PBEsol gives rhombohedral Bi a length of lattice vector a of 4.529 Å, a c of 11.63 Å, a ρ of 10.08 g/cm3, a nearest-neighbor distance averaged over all atoms of 3.081 Å and a minimum atomic pair distance r$_{min}$ of 3.081 Å. When it is measured, a = 4.535, c = 11.814 Å (A7, hexagonal axes) and the density is 9.78 g/cm³ (printed as specific gravity). PET-MAD-S 1.6 (machine-learned potential) gives a neutral Al-on-Cu antisite (next to 4 Al, 3 Cu, 1 Pd and 2 Sn) in PdCu4Al4Sn (space group Cm) (30-atom cell, from the pure elements) an E$_{form}$ of 0.6 eV. MACE-MPA-0 (machine-learned potential) predicts that neutral v$_\text{Nb}$ in TaNbN$_{2}$ (space group Imm2) (36-atom supercell, referenced to the pure elements) has an E$_{form}$ of 1.7 eV. LDA gives ferroelectric LiTaO$_{3}$ (space group R3c) a calculated energy band gap of 3.6 eV. Measurements on it find a band gap of 4.8 eV. AM05 predicts that Sc$_{4}$Ir$_{7}$Si$_{6}$ (space group Im-3m) has a DOS near E$_{F}$ (about ±0.4 eV) of 0.446 states/eV per atom. PBEsol predicts that a clinoenstatite-type MgGeO$_{3}$(001) slab (10.2 Å thick layer) has a CBM depth below vacuum of 3.8 eV. PBEsol gives neutral v$_\text{Al}$ (site 2 of 3) in tetragonal ZrAl$_{3}$ (supercell size: 40 atoms) an average outward displacement of the defect's nearest neighbors of -0.037 Å and a largest host-atom relaxation distance of 0.107 Å. PBEsol gives a MgZnO$_{2}$(11-20) slab (space group P3m1) (8.2 Å thick layer) a nearest-neighbor distance averaged over all atoms of 1.924 Å, a slab thickness between the outermost nuclei of 6.580 Å and a minimum atomic pair distance r$_{min}$ of 1.868 Å. PBE gives Bi substituting for Ta in a sheet of TaMoSe4 (25% Bi) a DOS near E$_{F}$ (about ±0.4 eV) of 0.398 states/eV per atom. PBE gives a free-standing 2D crystal of Hf$_{2}$P$_{3}$I$_{3}$ (space group Pm) (1L nanosheet) (remark: doubtful) a work function of 5.1 eV. PET-OMat-S+D3(BJ) (machine-learned potential) gives CdZnTe2 (space group P3m1) an E$_{f}$ of -0.3 eV atom⁻¹. LDA predicts that Si$_\text{Ga}$ in GaAs (space group P-3m1) (substitution level 1/18) has a DOS near E$_{F}$ (about ±0.4 eV) of 0.469 states/eV per atom.